Relaxed structures from a DFT study of these cases:
- (cyclopentadienyl)trimethoxohafnium adsorbed on a full inhibitor layer of aniline (bound by aniline + OH* → C6H6N* + H2O; 4.2 per nm²) on amorphous HfO2 with 6.7 OH per nm²
- the reaction [C6H6N]* + HfCp(OMe)3 → OMe* + [C6H6N]Hf(C5H5)(OMe)2 (HfCp(OMe)3 = (cyclopentadienyl)trimethoxohafnium) at a full inhibitor layer of aniline (bound by aniline + OH* → C6H6N* + H2O; 4.2 per nm²) on amorphous HfO2 with 6.7 OH per nm²
- the reaction O-H* + HfCp(OMe)3 → O-Hf(C5H5)(OMe)2* + MeOH (HfCp(OMe)3 = (cyclopentadienyl)trimethoxohafnium) at a full inhibitor layer of aniline (bound by aniline + OH* → C6H6N* + H2O; 4.2 per nm²) on amorphous HfO2 with 6.7 OH per nm²
- the reaction O-H* + HfCp(OMe)3 → O-Hf(OMe)3* + CpH (HfCp(OMe)3 = (cyclopentadienyl)trimethoxohafnium) at a full inhibitor layer of aniline (bound by aniline + OH* → C6H6N* + H2O; 4.2 per nm²) on amorphous HfO2 with 6.7 OH per nm²
- (cyclopentadienyl)trimethoxohafnium adsorbed on a full inhibitor layer of aniline (bound by aniline + OH* → C6H6N* + H2O; 4.2 per nm²), less one molecule per cell, on amorphous HfO2 with 6.7 OH per nm²
- the reaction O-H* + HfCp(OMe)3 → O-Hf(C5H5)(OMe)2* + MeOH (HfCp(OMe)3 = (cyclopentadienyl)trimethoxohafnium) at a full inhibitor layer of aniline (bound by aniline + OH* → C6H6N* + H2O; 4.2 per nm²), less one molecule per cell, on amorphous HfO2 with 6.7 OH per nm²
- the reaction O-H* + HfCp(OMe)3 → O-Hf(OMe)3* + CpH (HfCp(OMe)3 = (cyclopentadienyl)trimethoxohafnium) at a full inhibitor layer of aniline (bound by aniline + OH* → C6H6N* + H2O; 4.2 per nm²), less one molecule per cell, on amorphous HfO2 with 6.7 OH per nm²
- the reaction [C6H6N]* + HfCp(OMe)3 → OMe* + [C6H6N]Hf(C5H5)(OMe)2 (HfCp(OMe)3 = (cyclopentadienyl)trimethoxohafnium) at a full inhibitor layer of aniline (bound by aniline + OH* → C6H6N* + H2O; 4.2 per nm²), less one molecule per cell, on amorphous HfO2 with 6.7 OH per nm²

They can include metastable forms and reference structures, such as a clean host or a free molecule. Learned potentials proposed many of the starting structures, and made any amorphous part.

A slab (C27H42Hf29N4O62), relaxed in r2SCAN+rVV10 with the first 49 atoms held:
164
Lattice="11.0452 0 0 -0.3012 10.8186 0 0 0 32.5" pbc="T T F"
H 3.936 6.808 6
O 4.147 7.473 6.655
H 0.503 1.544 7.021
H 2.618 3.776 7.005
O 1.034 0.885 7.479
O 1.971 3.436 7.627
H 6.892 8.544 7.691
O 1.544 9.102 7.869
O 9.528 8.735 8.066
Hf 3.057 7.979 8.209
H 4.377 10.627 8.22
O 2.018 6.307 8.3
O 4.565 9.685 8.312
O 6.901 8.257 8.61
Hf -0.088 9.996 8.559
O 10.165 4.413 8.75
Hf 2.333 1.742 8.914
O 4.261 1.958 8.916
Hf 1.026 4.792 8.981
H 6.879 6.044 8.958
O 9.872 0.572 9.287
O 6.962 5.309 9.578
O 7.571 2.533 9.751
Hf 8.725 8.243 9.782
O 1.72 0.124 9.932
Hf 5.617 9.168 10.042
O 1.548 3.061 10.13
Hf 8.717 4.309 10.109
O 3.958 7.954 10.117
Hf 5.618 2.347 10.356
O 9.403 6.454 10.389
O 10.53 9.066 10.431
O 5.564 0.263 10.567
Hf 8.797 1.012 10.78
O 7.66 9.826 10.836
O 0.983 5.385 10.872
O 5.046 4.194 10.951
O 6.887 7.56 10.973
O 9.74 2.813 11.216
Hf 6.206 5.764 11.69
O 1.466 8.172 11.661
Hf 0.733 10.249 11.7
Hf -0.152 6.857 11.828
Hf 0.517 3.438 11.92
O 7.726 4.499 11.956
O 4.279 2.079 12.061
O 6.846 1.814 12.203
Hf 3.387 7.977 12.179
O 5.192 9.052 12.168
O 9.973 0.191 12.243
O 1.017 1.504 12.339
O 4.176 6.121 12.364
O 2.792 10.176 12.548
Hf 5.168 0.298 12.634
O 10.266 5.041 12.556
Hf 4.028 3.931 12.795
O 9.396 8.101 12.789
Hf 7.364 8.692 12.761
O 2.064 4.117 13.218
O 6.739 6.89 13.474
O 6.69 10.471 13.511
Hf 7.443 3.17 13.587
O 5.761 4.325 13.63
O 0.419 9.909 13.692
Hf 10.767 1.071 13.957
O 0.404 6.856 13.963
O -0.051 3.155 14.167
O 8.843 1.763 14.272
O 2.943 8.076 14.264
O 4.451 0.123 14.523
Hf 10.184 5.162 14.531
Hf 10.131 8.625 14.729
Hf 2.232 10.098 14.725
O 3.794 2.806 14.782
O 8.257 4.708 14.834
O 7.911 8.765 14.866
O 1.585 1.173 15.037
O 6.518 1.956 15.019
Hf 1.847 3.29 15.131
Hf 7.898 0.17 15.168
H 5.629 4.96 15.227
O 9.603 10.551 15.33
Hf 7.455 6.673 15.398
O 9.46 6.835 15.548
Hf 1.853 6.922 15.581
O 0.941 8.761 15.834
Hf 4.846 1.532 15.922
O 0.529 4.994 15.924
O 2.911 5.036 15.867
O 5.822 5.464 16.062
H 4.108 9.892 16.598
O 6.575 0.188 16.756
N 3.349 10.552 16.783
H -0.026 1.136 16.905
H 10.077 2.643 16.869
O 3.528 7.223 16.975
O 1.099 2.862 17.17
H 9.735 8.355 17.214
C 10.925 2.128 17.348
N 7.182 7.462 17.347
H 7.148 3.28 17.366
Hf 4.221 5.258 17.48
N 4.53 2.921 17.65
O 0.917 6.792 17.567
H 6.359 10.51 17.583
H 3.491 7.899 17.662
H 6.276 7.25 17.757
C 9.101 8.871 17.924
Hf 0.912 4.791 17.995
H 1.746 1.013 18.104
H 3.626 2.716 18.081
C 7.796 8.402 18.149
C 3.081 10.474 18.158
H 1.199 8.702 18.272
H 10.705 2.016 18.413
C 6.864 2.991 18.375
H 10.656 10.214 18.48
H 4.718 9.155 18.558
C 2.343 0.382 18.74
C 5.517 2.749 18.67
O 2.686 4.835 18.689
C 1.111 7.689 18.66
C 9.645 9.891 18.692
H 6.362 5.769 18.964
C 3.882 9.69 18.997
H 8.852 3.134 19.149
N 5.363 5.838 19.155
H 2.015 7.431 19.22
H 0.25 7.644 19.328
C 7.128 8.94 19.272
C 7.817 2.912 19.38
O 10.632 4.779 19.386
H 6.186 8.5 19.568
C 8.933 10.469 19.734
H 9.398 6.331 19.942
C 5.156 2.397 19.971
C 7.674 9.957 20.036
C 2.099 0.297 20.105
H 4.113 2.212 20.202
H 9.659 0.455 20.321
C 9.898 5.457 20.375
C 3.646 9.611 20.362
H 1.28 0.865 20.533
H 3.072 5.905 20.543
C 5.207 6.123 20.509
C 7.45 2.586 20.681
H 9.133 4.8 20.796
H 7.31 6.395 20.854
C 2.589 10.318 20.925
H 7.109 10.348 20.875
C 6.117 2.321 20.968
H 4.28 8.987 20.983
C 3.946 6.154 21.127
H 10.558 5.792 21.181
C 6.326 6.409 21.311
H 8.196 2.541 21.466
H 5.815 2.068 21.978
H 2.393 10.254 21.988
C 3.822 6.47 22.472
C 6.193 6.727 22.654
H 2.834 6.485 22.919
H 7.08 6.949 23.237
C 4.937 6.765 23.25
H 4.831 7.016 24.298

A slab (C24H34Hf28N4O59), relaxed in r2SCAN+rVV10 with the first 49 atoms held:
149
Lattice="11.0452 0 0 -0.3012 10.8186 0 0 0 30" pbc="T T F"
H 3.936 6.808 6
O 4.147 7.473 6.655
H 0.503 1.544 7.021
H 2.618 3.776 7.005
O 1.034 0.885 7.479
O 1.971 3.436 7.627
H 6.892 8.544 7.691
O 1.544 9.102 7.87
O 9.528 8.735 8.066
Hf 3.057 7.979 8.209
H 4.377 10.627 8.22
O 2.018 6.307 8.3
O 4.565 9.685 8.312
O 6.901 8.257 8.61
Hf -0.088 9.996 8.559
O 10.165 4.413 8.75
Hf 2.333 1.742 8.914
O 4.261 1.958 8.916
Hf 1.026 4.792 8.981
H 6.879 6.044 8.958
O 9.872 0.572 9.287
O 6.962 5.309 9.578
O 7.571 2.533 9.751
Hf 8.725 8.243 9.782
O 1.72 0.124 9.932
Hf 5.617 9.168 10.042
O 1.548 3.061 10.13
Hf 8.717 4.309 10.109
O 3.958 7.954 10.117
Hf 5.618 2.347 10.356
O 9.403 6.454 10.389
O 10.53 9.066 10.431
O 5.564 0.263 10.567
Hf 8.797 1.012 10.78
O 7.66 9.826 10.836
O 0.983 5.385 10.872
O 5.046 4.194 10.951
O 6.887 7.56 10.973
O 9.74 2.813 11.216
Hf 6.206 5.764 11.69
O 1.466 8.172 11.661
Hf 0.733 10.249 11.7
Hf -0.152 6.857 11.828
Hf 0.517 3.438 11.92
O 7.726 4.499 11.956
O 4.279 2.079 12.061
O 6.846 1.814 12.203
Hf 3.387 7.977 12.179
O 5.192 9.052 12.168
O 9.966 0.187 12.263
O 1 1.493 12.351
O 4.178 6.126 12.353
Hf 5.154 0.297 12.647
O 10.283 5.037 12.591
O 2.79 10.193 12.554
Hf 4.044 3.953 12.818
O 9.397 8.11 12.802
Hf 7.372 8.69 12.762
O 2.07 4.027 13.144
O 6.75 6.887 13.478
O 6.701 10.459 13.512
Hf 7.481 3.155 13.567
O 5.809 4.337 13.612
O 0.438 9.911 13.729
O 0.386 6.87 13.906
Hf 10.778 1.071 13.987
O -0.049 3.155 14.208
O 2.987 8.111 14.241
O 8.852 1.755 14.298
O 4.461 0.04 14.565
Hf 10.244 5.149 14.576
O 3.872 2.811 14.787
O 8.293 4.706 14.82
Hf 10.141 8.617 14.752
Hf 2.23 10.091 14.774
O 7.919 8.745 14.895
O 6.495 1.91 14.955
H 5.716 4.952 14.987
O 1.58 1.226 15.076
Hf 1.875 3.357 15.099
Hf 7.896 0.16 15.175
O 3.183 5.209 15.177
Hf 7.48 6.659 15.389
Hf 1.898 6.827 15.368
O 9.614 10.539 15.373
O 9.495 6.828 15.599
O 0.753 5.036 15.828
Hf 4.85 1.504 15.918
O 5.826 5.391 15.909
O 0.948 8.623 15.864
H 7.609 3.487 16.624
O 6.525 0.165 16.723
N 3.121 10.677 16.854
Hf 4.15 4.903 16.967
H 3.869 10.007 17.049
O 2.616 3.422 17.117
O 3.049 6.753 17.131
H 0.919 0.721 17.25
N 6.936 7.353 17.315
H 9.456 8.205 17.497
H 6.294 10.417 17.512
N 5.203 2.921 17.661
C 7.619 3.352 17.695
H 6.033 7.036 17.656
H 2.218 2.99 17.883
H 9.699 3.824 17.87
H 2.968 7.235 17.965
C 2.843 0.247 18.079
C 1.535 0.749 18.14
C 7.407 8.353 18.134
C 8.753 8.759 18.108
H 4.507 2.646 18.356
C 6.432 3.03 18.36
C 8.795 3.548 18.406
C 9.211 9.783 18.922
H 10.26 10.048 18.878
N 4.502 5.413 18.975
C 6.555 9.02 19.044
H 5.523 8.689 19.126
H 4.299 10.645 19.248
C 3.593 0.23 19.267
C 1.035 1.284 19.324
H 0.02 1.669 19.337
H 5.383 4.989 19.268
H 1.996 6.272 19.401
C 6.468 2.884 19.753
C 8.82 3.423 19.792
C 8.357 10.445 19.798
C 7.028 10.039 19.863
C 4.081 6.286 19.967
C 2.742 6.716 20.053
H 5.554 2.63 20.283
H 9.735 3.601 20.345
H 9.02 0.432 20.424
C 3.079 0.744 20.449
C 1.803 1.296 20.485
C 7.649 3.082 20.458
H 6.347 10.524 20.556
H 6.016 6.444 20.892
C 4.981 6.773 20.932
C 2.35 7.645 21.011
H 1.315 7.967 21.041
H 3.685 0.712 21.348
H 1.407 1.71 21.403
H 7.648 2.977 21.537
C 4.575 7.678 21.898
C 3.261 8.139 21.935
H 5.298 8.037 22.622
H 2.95 8.857 22.683

A slab (C32H48Hf29N4O62), relaxed in r2SCAN+rVV10 with the first 49 atoms held:
175
Lattice="11.0452 0 0 -0.3012 10.8186 0 0 0 32.5" pbc="T T F"
H 3.936 6.808 6
O 4.147 7.473 6.655
H 0.503 1.544 7.021
H 2.618 3.776 7.005
O 1.034 0.885 7.479
O 1.971 3.436 7.627
H 6.892 8.544 7.691
O 1.544 9.102 7.869
O 9.528 8.735 8.066
Hf 3.057 7.979 8.209
H 4.377 10.627 8.22
O 2.018 6.307 8.3
O 4.565 9.685 8.312
O 6.901 8.257 8.61
Hf -0.088 9.996 8.559
O 10.165 4.413 8.75
Hf 2.333 1.742 8.914
O 4.261 1.958 8.916
Hf 1.026 4.792 8.981
H 6.879 6.044 8.958
O 9.872 0.572 9.287
O 6.962 5.309 9.578
O 7.571 2.533 9.751
Hf 8.725 8.243 9.782
O 1.72 0.124 9.932
Hf 5.617 9.168 10.042
O 1.548 3.061 10.13
Hf 8.717 4.309 10.109
O 3.958 7.954 10.117
Hf 5.618 2.347 10.356
O 9.403 6.454 10.389
O 10.53 9.066 10.431
O 5.564 0.263 10.567
Hf 8.797 1.012 10.78
O 7.66 9.826 10.836
O 0.983 5.385 10.872
O 5.046 4.194 10.951
O 6.887 7.56 10.973
O 9.74 2.813 11.216
Hf 6.206 5.764 11.69
O 1.466 8.172 11.661
Hf 0.733 10.249 11.7
Hf -0.152 6.857 11.828
Hf 0.517 3.438 11.92
O 7.726 4.499 11.956
O 4.279 2.079 12.061
O 6.846 1.814 12.203
Hf 3.387 7.977 12.179
O 5.192 9.052 12.168
O 9.968 0.191 12.266
O 1.008 1.499 12.366
O 4.164 6.135 12.351
O 10.286 5.04 12.59
O 2.779 10.185 12.578
Hf 5.158 0.31 12.662
Hf 4.038 3.945 12.789
O 9.404 8.098 12.81
Hf 7.375 8.701 12.76
O 2.061 4.113 13.173
O 6.724 6.906 13.475
O 6.691 10.469 13.51
Hf 7.425 3.17 13.585
O 5.78 4.382 13.596
O 0.42 9.901 13.736
O 0.404 6.854 13.934
Hf 10.757 1.07 13.998
O -0.041 3.151 14.202
O 8.828 1.777 14.309
O 3.004 8.081 14.256
O 4.44 0.073 14.578
O 3.846 2.79 14.616
Hf 10.249 5.149 14.571
O 8.28 4.744 14.766
Hf 10.127 8.61 14.767
Hf 2.226 10.086 14.751
O 7.92 8.75 14.868
O 6.428 1.941 14.95
O 1.567 1.208 15.088
Hf 1.904 3.336 15.078
H 5.54 5.046 15.149
Hf 7.858 0.194 15.174
Hf 7.438 6.662 15.365
Hf 1.933 6.824 15.402
O 9.581 10.541 15.382
O 3.199 5.138 15.462
O 9.467 6.82 15.605
O 0.763 5 15.839
Hf 4.741 1.581 15.932
O 0.964 8.589 15.882
O 5.752 5.471 16.026
H 7.584 3.883 16.452
O 6.461 0.191 16.691
N 3.11 10.63 16.846
H 3.858 9.937 16.924
O 2.954 3.005 16.995
O 3.11 6.864 17.222
N 6.839 7.511 17.224
Hf 4.105 4.891 17.26
H 1.174 1.177 17.379
C 7.776 3.523 17.445
H 9.826 4.158 17.429
H 5.833 7.503 17.368
H 6.29 10.514 17.52
N 5.409 2.926 17.66
H 9.431 7.598 17.717
H 2.597 2.589 17.795
H 1.139 5.016 17.893
C 9.039 3.673 18.002
H 2.872 7.407 17.981
C 2.358 10.588 18.027
C 7.451 8.341 18.12
C 1.546 0.605 18.22
C 6.731 2.946 18.169
C 8.849 8.305 18.293
H 4.827 2.566 18.429
C 1.441 4.726 18.899
H 3.542 9.049 18.947
H 5.64 9.214 18.903
C 6.726 9.225 18.949
H 6.191 4.861 19.014
H 1.114 3.694 19.069
O 2.852 4.825 19.054
C 2.686 9.706 19.068
N 5.315 5.361 19.16
C 9.47 9.097 19.237
C 9.296 3.237 19.297
H 10.544 9.024 19.343
C 0.89 0.644 19.441
C 7.023 2.456 19.445
H 0.032 1.297 19.551
H 0.927 5.376 19.613
H 10.266 3.385 19.75
C 7.362 10.012 19.897
H 6.243 1.987 20.019
C 8.282 2.605 20.003
C 8.74 9.964 20.048
C 5.603 6.386 20.065
H 3.592 7.154 20.144
H 7.687 5.882 20.218
H 4.655 0.571 20.318
O 3.88 2.477 20.253
C 1.987 9.713 20.267
C 0.966 10.626 20.485
H 6.766 10.651 20.537
C 6.895 6.507 20.62
C 4.587 7.204 20.578
H 9.232 10.579 20.79
Hf 3.985 4.358 20.86
C 4.285 1.349 20.993
H 8.464 2.233 21.005
H 2.262 9.017 21.051
H 0.79 3.93 21.327
H 0.436 10.642 21.429
H 3.44 0.924 21.54
H 1.737 6.43 21.633
C 4.856 8.091 21.627
H 5.077 1.603 21.71
O 5.701 4.041 21.711
C 7.141 7.366 21.666
C 1.631 4.224 21.933
H 4.064 8.723 22.012
C 2.134 5.536 22.094
H 8.141 7.434 22.077
C 6.115 8.162 22.187
H 7.614 4.327 22.387
C 2.409 3.355 22.724
H 2.285 2.285 22.789
C 6.613 4.076 22.754
C 3.232 5.469 22.989
H 6.314 8.845 23.004
H 6.673 3.098 23.25
H 3.844 6.297 23.313
C 3.392 4.12 23.374
H 6.336 4.826 23.508
H 4.165 3.739 24.024

A slab (C19H31Hf28N3O60), relaxed in r2SCAN+rVV10 with the first 49 atoms held:
141
Lattice="11.0452 0 0 -0.3012 10.8186 0 0 0 32.5" pbc="T T F"
H 3.936 6.808 6
O 4.147 7.473 6.655
H 0.503 1.544 7.021
H 2.618 3.776 7.005
O 1.034 0.885 7.479
O 1.971 3.436 7.627
H 6.892 8.544 7.691
O 1.544 9.102 7.869
O 9.528 8.735 8.066
Hf 3.057 7.979 8.209
H 4.377 10.627 8.22
O 2.018 6.307 8.3
O 4.565 9.685 8.312
O 6.901 8.257 8.61
Hf -0.088 9.996 8.559
O 10.165 4.413 8.75
Hf 2.333 1.742 8.914
O 4.261 1.958 8.916
Hf 1.026 4.792 8.981
H 6.879 6.044 8.958
O 9.872 0.572 9.287
O 6.962 5.309 9.578
O 7.571 2.533 9.751
Hf 8.725 8.243 9.782
O 1.72 0.124 9.932
Hf 5.617 9.168 10.042
O 1.548 3.061 10.13
Hf 8.717 4.309 10.109
O 3.958 7.954 10.117
Hf 5.618 2.347 10.356
O 9.403 6.454 10.389
O 10.53 9.066 10.431
O 5.564 0.263 10.567
Hf 8.797 1.012 10.78
O 7.66 9.826 10.836
O 0.983 5.385 10.872
O 5.046 4.194 10.951
O 6.887 7.56 10.973
O 9.74 2.813 11.216
Hf 6.206 5.764 11.69
O 1.466 8.172 11.661
Hf 0.733 10.249 11.7
Hf -0.152 6.857 11.828
Hf 0.517 3.438 11.92
O 7.726 4.499 11.956
O 4.279 2.079 12.061
O 6.846 1.814 12.203
Hf 3.387 7.977 12.179
O 5.192 9.052 12.168
O 9.969 0.189 12.262
O 1.005 1.495 12.354
O 4.179 6.128 12.352
Hf 5.155 0.296 12.647
O 10.279 5.037 12.587
O 2.789 10.191 12.555
Hf 4.042 3.952 12.816
O 9.396 8.111 12.801
Hf 7.371 8.688 12.762
O 2.068 4.041 13.149
O 6.751 6.885 13.478
O 6.702 10.459 13.511
Hf 7.479 3.157 13.565
O 5.807 4.336 13.611
O 0.438 9.913 13.729
O 0.382 6.87 13.904
Hf 10.78 1.074 13.989
O -0.048 3.156 14.203
O 2.986 8.107 14.248
O 8.853 1.758 14.301
O 4.459 0.032 14.564
Hf 10.238 5.147 14.571
Hf 10.139 8.616 14.749
O 3.864 2.807 14.774
O 8.288 4.706 14.823
Hf 2.229 10.084 14.771
O 6.494 1.908 14.949
O 7.916 8.743 14.898
H 5.698 4.967 14.993
O 1.577 1.229 15.088
Hf 1.878 3.364 15.103
Hf 7.897 0.159 15.174
O 3.196 5.219 15.2
Hf 7.481 6.655 15.391
Hf 1.887 6.817 15.369
O 9.614 10.538 15.372
O 9.497 6.829 15.598
O 0.748 5.033 15.816
Hf 4.849 1.507 15.905
O 5.819 5.404 15.911
O 0.944 8.624 15.862
H 7.595 3.417 16.622
O 6.519 0.156 16.715
N 3.119 10.673 16.855
Hf 4.16 4.918 17.005
H 3.881 10.02 17.049
O 2.6 3.459 17.136
O 2.915 6.702 17.203
H 0.918 0.71 17.265
N 6.955 7.335 17.331
H 9.43 8.302 17.462
H 6.286 10.411 17.504
N 5.176 2.895 17.653
C 7.593 3.32 17.697
H 6.099 6.943 17.707
H 2.236 2.941 17.867
H 9.679 3.772 17.873
H 2.804 7.192 18.019
C 2.854 0.258 18.078
C 1.544 0.758 18.147
C 7.392 8.355 18.14
C 8.715 8.829 18.083
H 4.478 2.631 18.35
C 6.398 3.038 18.362
C 8.766 3.527 18.411
O 4.662 5.466 18.795
H 10.171 10.201 18.801
C 9.139 9.883 18.874
C 6.53 8.989 19.066
H 5.509 8.628 19.152
H 4.337 10.713 19.225
C 3.621 0.274 19.256
C 1.059 1.317 19.326
H 0.047 1.707 19.344
C 6.419 2.949 19.758
C 8.778 3.451 19.799
C 8.275 10.509 19.768
C 6.97 10.038 19.866
C 4.665 6.06 20.053
H 4.01 6.944 20.092
H 5.493 2.741 20.287
H 5.677 6.375 20.327
H 8.908 0.523 20.372
C 3.121 0.81 20.434
H 9.691 3.632 20.354
C 1.842 1.358 20.476
C 7.594 3.153 20.466
H 6.283 10.501 20.567
H 4.31 5.351 20.809
H 3.743 0.813 21.323
H 1.454 1.787 21.391
H 7.581 3.091 21.549
